r2SCAN meta-GGA run on SrCuScS₃ (Cmcm) finished: distance to the next valence band = 0.06 eV
r2SCAN+U run on Sr₂NiO₃F (I4mm) finished: absorption of a small sphere in water (400 to 700 nm) = 9.5 μm²/μm³, absorption of a small sphere in water (700 to 1350 nm) = 14 μm²/μm³
r2SCAN+rVV10 run on Nd₃MnBi₅ (P6₃/mcm) (remark: 4f levels left out) finished: calculated band gap = 0.00 eV
r2SCAN+U+rVV10 run on RbNiI₃ (P6₃/mmc) finished: largest spin moment within a sphere = 1.53 μB, best other order less best altermagnet = -5.6 meV per magnetic atom
r2SCAN meta-GGA run on SrNi₂Al₃ (Cmcm) finished: permittivity at 633 nm (ε1) = 1.1, permittivity at 633 nm (ε2) = 14
r2SCAN meta-GGA run on Ta₄V₂C₃S₃ (C2/c) finished: states at the Fermi level = 0.37 per eV per atom
r2SCAN meta-GGA run on HfZrFeGe₂ (C2/m) (remark: metallic, and in good metals electrons carry most of the heat) finished: bulk over shear modulus = 1.73, longitudinal sound speed = 5.20 km/s, transverse sound speed = 2.97 km/s, mean sound speed = 3.30 km/s, Debye temperature = 382 K, minimum lattice thermal conductivity = 0.94 W/(m K)
r2SCAN meta-GGA run on Hf₄AuZnN₂ (P6̄m2) finished: colour CIELAB (L*) = 77, colour CIELAB (a*) = 4, colour CIELAB (b*) = 3, colour CIELAB (C*) = 5
r2SCAN meta-GGA run on B2 RuGa (Pm3̄m) finished: interband ε2 (3 eV) = 11, interband ε2 (5 eV) = 5.4
r2SCAN meta-GGA run on V₃Mn₄Fe (P4/mmm) finished: volume = 13.1 Å³/atom
r2SCAN meta-GGA run on Zr₂AlSe (Cmcm) finished: unscreened plasma energy of free electrons = 3.36 eV, least unscreened plasma energy over polarisations = 1.25 eV, lowest plasmon = 17.95 eV, sunlight absorbed by an opaque piece = 50 %, daylight through a 10 nm film = 31 %, width of hyperbolic range = 0.19 eV
r2SCAN shifted to the HSE06 gap run on SrCa2TeO6 (R-3) finished: refractive index at long wavelengths = 1.79, electronic permittivity = 3.21, refractive index at 589 nm = 1.81, birefringence at long wavelengths = 0.008, birefringence at 589 nm = 0.008, Abbe number = 49